{"compound": "Fm-3m Rb2S(111) on Fd-3m ZnAl2O4(111)", "method": "r²SCAN+rVV10 with HSE06 band edges", "valence band offset ΔEv (positive if lower in ZnAl2O4) [eV]": 0.990, "conduction band offset ΔEc (positive if lower in ZnAl2O4) [eV]": -2.09}
{"compound": "Fm-3m Au(110) on top of R-3m KLuS2(10-14), lattice match 2", "method": "r²SCAN+rVV10 with HSE06 band edges", "remark": "this method failed a lab check: a barrier's change between two metals on one substrate", "n-type barrier height [eV]": 1.24, "p-type barrier height [eV]": 2.04}
{"compound": "Pt3Si–Ge(110) interface", "method": "r²SCAN with HSE06 band edges", "n-type barrier height [eV]": 0.624, "p-type barrier height [eV]": 0.0287}
{"compound": "Fm-3m CrN(100) on Fdd2 Sr3P4(110)", "method": "r²SCAN+rVV10 with HSE06 band edges", "valence band offset ΔEv (positive if lower in Sr3P4) [eV]": -0.175, "conduction band offset ΔEc (positive if lower in Sr3P4) [eV]": -0.0575}